SnSSe in Cm, (001) biaxial strain, ε = +1.6% | PBE+D3(BJ) | CBM effective mass 0.39 m0
Ba2Cs2Cl3Br3 in Pmm2, lattice parameters set to Cs2Pb2Cl3Br3 values | optB88-vdW | CBM effective mass 0.40 m0
Ge3SO6 in Cmcm | r²SCAN+rVV10 | CBM effective mass 0.77 m0
Ta2O5 in Pmmn, +0.75% uniaxial strain along [010] | GGA-PBEsol | CBM effective mass 0.41 m0
PbCO3 in Pnma | SCAN | CBM effective mass 0.84 m0
AlScYLaO6 in R3, (10-10) biaxial strain, ε = +0.8% | GGA-PBE (remark: doubtful) | CBM effective mass 4.29 m0
KO3Br in R3m | GGA-PBE | CBM effective mass 0.85 m0
WMoPb2O8 in I-4, ε = -3% along [110], all other strain components zero | GGA-PBE (remark: doubtful) | CBM effective mass 1.27 m0
InScN2 in P4/mmm | GGA-PBE | CBM effective mass 0.09 m0
Al2TeSe in P3m1 | rev-vdW-DF2 | CBM effective mass 0.50 m0
Ba2Sb2O5 in P2_1/c, (001) biaxial strain, ε = +2% | GGA-PBE | CBM effective mass 0.56 m0
SnCdO2 in P4/nmm, pressure: 2 GPa | DFT-LDA | CBM effective mass 0.62 m0
NbTaK6Se8 in R3 | GGA-PBEsol | CBM effective mass 1.09 m0
Na6S5O in P3 | GGA-PBEsol | CBM effective mass 0.39 m0
ZrSi2O6 in C222, lattice parameters set to GeSi2O6 values | GLLB-SC | CBM effective mass 0.81 m0
thortveitite-type Sc2Si2O7 | GGA-PBEsol (remark: doubtful: the differences between the cells may be largely numerical noise or rounding) | CBM effective mass 1.97 m0
AlGa2P3 in P3m1, +2.4% shear, axes [11-20] and [1-100] | GGA-PBE | CBM effective mass 0.39 m0
B4N3P in Cm, +2.4% shear, axes [010] and [100] | GGA-PBEsol | CBM effective mass 0.43 m0
Mo3WSSe7, 2D sheet, in-plane εxx = εyy = -2% | GGA-PBE | CBM effective mass 0.70 m0
NaBiPb2O6 in P4mm, on the lattice of NaBiZr2O6 | mBJ | CBM effective mass 0.23 m0
AgBr in F-43m, +1% biaxial strain in the (001) plane | GFN1-xTB (tight binding) | CBM effective mass 0.67 m0; vs expt.: unstrained AgBr (phase not stated): electron mass = 0.2897 m_e (polaron mass, at 5 K or lower, cyclotron resonance)
AlN in P6_3/mmc | DFT-LDA | CBM effective mass 0.29 m0
PbGe3S2Se2 in Imm2 | DFT-LDA | CBM effective mass 0.63 m0
ScIn3O6 in R32, R32 order with 50% unlike pairs | GGA-PBEsol | CBM effective mass 0.23 m0